DFT results

B3PW91 gives AlGaSb₂ [R3m] (remark: doubtful: it includes the strain energy of another functional's geometry) an energy relative to the P-4m2 structure of -3.51 meV/atom.
SCAN gives Cd₂SSe [P3m1] (remark: doubtful: it includes the strain energy of another functional's geometry) an energy relative to the P-4m2 structure of 0.99 meV/atom.